Simulation summary

Within r2SCAN, P substituting for Te (site 1 of 3) in Hg2SeTe (P3m1) (1 in 9) is found to have a lattice parameter a of 4.480 angstrom, a unit-cell edge length c of 22.00 angstrom, a ⟨dNN⟩ (dopant site, 4-fold coordination) of 2.459 angstrom and a relative variation of the volume per atom of -2.208 %.